Calculated properties

DFT (LDA) run on Al6 Nb1 Ti1 in Cmmm, No. 65, neutral Nb-on-Ti antisite, 48-atom cell, from the pure elements (remark: doubtful: it includes the strain energy of another functional's geometry) finished: defect formation energy = -0.08 eV
DFT-PBEsol run on ordered Hf0.125Ti0.875Si in Fmmm, No. 69, neutral Si monovacancy (site 2 of 2), 32-atom cell, from the pure elements (remark: doubtful) finished: defect formation energy = 2.17 eV
PET-OMAD-S (machine-learned potential) run on tungsten mononitride (WN) in P63/mmc, No. 194, neutral W monovacancy (site 2 of 2), 32-atom cell, N-rich finished: defect formation energy = -2.31 eV
DFT-PBE run on Ga5AlAs6 in P3m1, neutral Ga-on-As antisite (site 2 of 6), 36-atom cell, from the pure elements (remark: doubtful) finished: defect formation energy = 2.14 eV
DFT (LDA) run on ordered Zr0.5Ti0.5N in R-3m, No. 166, neutral N monovacancy, 28-atom cell, from the pure elements finished: defect formation energy = 3.50 eV
DFT (LDA) run on K1 La1 O6 Ti2 in P4/mmm, No. 123, neutral K monovacancy, 40-atom cell, from the pure elements finished: defect formation energy = 4.63 eV
PET-MAD-S 1.6 (machine-learned potential) run on TiVS4 in P-3m1, neutral V vacancy, under -2.4% of biaxial strain in the (0001) plane, 24-atom cell, from the pure elements (remark: doubtful: it includes the strain energy of another functional's geometry) finished: defect formation energy = 5.27 eV
DFT (r2SCAN) run on C5 Si3 Ti2 in P3m1, No. 156, neutral C monovacancy (site 2 of 5), 30-atom cell, from the pure elements finished: defect formation energy = 3.11 eV
DFT-PBE run on Al1 La1 Li2 in Fm-3m, No. 225, neutral La monovacancy, 32-atom cell, from the pure elements finished: defect formation energy = 1.08 eV
DFT (LDA) run on Mg5ZnO6 in P2/m, neutral O vacancy (site 3 of 4), 24-atom cell, from the pure elements finished: defect formation energy = 6.01 eV
r2SCAN+rVV10 run on ThSc3As4 in Pm-3m, neutral Th vacancy, 32-atom cell, from the pure elements finished: defect formation energy = 4.22 eV
DFT (r2SCAN) run on IrPtPd2Si4 in Pm, neutral Ir vacancy, 32-atom cell, from the pure elements finished: defect formation energy = 2.59 eV
PET-OMat-S (machine-learned potential) run on InAlPAs in P3m1, neutral Al-on-P antisite (next to 3 Al and 1 In), 36-atom cell, from the pure elements finished: defect formation energy = 3.03 eV
DFT-PBEsol run on C2 Ge1 Pb1 in P3m1, No. 156, neutral C-on-Ge antisite (site 2 of 2), 32-atom cell, from the pure elements finished: defect formation energy = 3.35 eV
rev-vdW-DF2 run on SnMoS4 in P-6m2, neutral Mo vacancy, 24-atom cell, from the pure elements finished: defect formation energy = 5.95 eV
AM05 run on CuAu-ordered Ga0.5Al0.5N in P-4m2, No. 115, neutral Ga-on-Al antisite, 32-atom cell, from the pure elements (remark: doubtful: it includes the strain energy of another functional's geometry) finished: defect formation energy = 1.65 eV
MACE-MPA-0 (machine-learned potential) run on CdZnO2 in R3m, neutral Zn interstitial, 28-atom cell, from the pure elements finished: defect formation energy = 0.90 eV
SevenNet-0 (machine-learned potential) run on Ni3Zn2Al in P4/mmm, neutral Ni vacancy (14-fold site), 24-atom cell, from the pure elements finished: defect formation energy = 0.82 eV
PET-OMAD-S+D3(BJ) (machine-learned potential) run on Ga4Te3S in P3m1, neutral Ga vacancy (site 1 of 4), under -2% of biaxial strain in the (0001) plane, 32-atom cell, from the pure elements finished: defect formation energy = 1.64 eV
DFT (LDA) run on CaFCl in P4/nmm, neutral Cl interstitial, under +0.75% of biaxial strain in the (001) plane, 24-atom cell, from the pure elements finished: defect formation energy = 3.03 eV
DFT (r2SCAN) run on ordered Si0.75Sn0.25 in P-4m2, No. 115, neutral Li interstitial, under +1.6% of biaxial strain in the (001) plane, 32-atom cell, Si-rich finished: defect formation energy = 0.01 eV
MS2 run on Ba1 Mg4 Si3 in P4/mmm, No. 123, neutral native Mg interstitial, 32-atom cell, from the pure elements (remark: doubtful: it includes the strain energy of another functional's geometry) finished: defect formation energy = 1.26 eV
PET-OMat-S+D3(BJ) (machine-learned potential) run on ordered W0.75Mo0.25S2 in P-6m2, No. 187, neutral S monovacancy (site 2 of 4), 48-atom cell, from the pure elements finished: defect formation energy = 3.57 eV
DFT (r2SCAN) run on Zn2InAl3O8 in Cm, neutral O vacancy (site 2 of 8), 28-atom cell, from the pure elements (remark: doubtful: it includes the strain energy of another functional's geometry) finished: defect formation energy = 5.40 eV
DFT (r2SCAN) run on Br1 H2 Li1 O1 in Cmcm, No. 63, neutral native O interstitial, 40-atom cell, from the pure elements (remark: doubtful: it includes the strain energy of another functional's geometry) finished: defect formation energy = 0.79 eV
DFT (LDA) run on ordered Hf0.75Zr0.25O2 in P1, No. 1, neutral O monovacancy (site 7 of 8), 24-atom cell, from the pure elements (remark: doubtful: it includes the strain energy of another functional's geometry) finished: defect formation energy = 7.11 eV
DFT (LDA) run on tungsten ditelluride (WTe2), neutral W-on-Te antisite in a sheet, 36-atom cell, Te-rich (remark: doubtful: it includes the strain energy of another functional's geometry) finished: defect formation energy = 5.27 eV
SevenNet-l3i5+D3(BJ) (machine-learned potential) run on Ge1 N4 Si1 Sn1 in Cc, No. 9, neutral N monovacancy (site 1 of 4), 28-atom cell, from the pure elements finished: defect formation energy = 1.74 eV
DFT-PBE run on SnGe3SeTe3 in P1, neutral Ge vacancy (site 3 of 3), under -1% of biaxial strain in the (001) plane (on the ordered crystal's own axes), 32-atom cell, from the pure elements (remark: doubtful) finished: defect formation energy = 0.23 eV
revPBE+D3(BJ) run on In2Ga2SSe3 in P3m1, neutral In interstitial, under -0.5% of biaxial strain in the (0001) plane, 32-atom cell, from the pure elements (remark: doubtful: it includes the strain energy of another functional's geometry) finished: defect formation energy = 1.50 eV
DFT-PBE run on Ni3 Pt1 Si4 in Pm, No. 6, neutral Ni monovacancy (site 3 of 3), 32-atom cell, from the pure elements finished: defect formation energy = 1.80 eV
r2SCAN+rVV10 run on trigonal Te in P3221, neutral Te vacancy, under +1% of biaxial strain in the (0001) plane, 27-atom cell, from the pure elements (remark: doubtful: it includes the strain energy of another functional's geometry) finished: defect formation energy = 1.03 eV [experiment: Te (P3121): vacancy formation energy = 0.8 eV (single crystal, approximate, from quenched-in acceptor concentration attributed to vacancies, quenching)]